{"formula": "Ag₂GeSbS₄(010)", "sg": "Pmn2₁, no. 31", "case": "12.0 Å thick film", "xc": "r²SCAN", "remark": "doubtful", "work function Φ [eV]": 4.76}